Simulation summary

Mn₄Pt₂CuAg (C222, no. 21) | HISS (remark: not the ground state) | volume 15.8 Å³ per atom
LaHBr₂ (P6₃/mmc, no. 194) | MACE-MPA-0+D3(BJ) (machine-learned potential) | volume 26.2 Å³ per atom
Sb₄As₂S₃Se₆ (P-1, no. 2) | r2SCAN+D3(BJ) | volume 25.2 Å³ per atom
RbGaP (C2/m) | HSE06 hybrid DFT | volume 25.8 Å³ per atom
Hf₂PtS₂Se₄ (Cm, no. 8) | r2SCAN+D3(BJ) | volume 23.2 Å³ per atom
HfTa₂C₂ (Immm, no. 71) | PET-OMAD-S (machine-learned potential) | volume 13.4 Å³ per atom
ordered MoSSe₀.₅Te₀.₅ (Pm, no. 6) | r2SCAN+D3(BJ) | volume 20.5 Å³ per atom
YCoGe2 (Cmcm) | DFT (PBEsol) | volume 17.2 Å³ per atom